First-principles data

We ran DD-PBE0 on r²SCAN+rVV10 geometries on rocksalt MgO with 4 Al_Mg and 2 V_Mg per 16 f.u. (minimum-energy configuration among those examined, no residual stress, sp. gr. C2/m) (remark: not checked against measurements) and found that its theoretical E_gap is 8.35 eV.

We ran RPBE on r²SCAN geometries on a magnesium-for-zirconium substitution (Mg_Zr) in zirconium carbide [Fm-3m, No. 225] (remark: not checked against measurements) and found that its Mg impurity formation energy, referenced to bulk Mg and bulk Zr is 4.40 eV.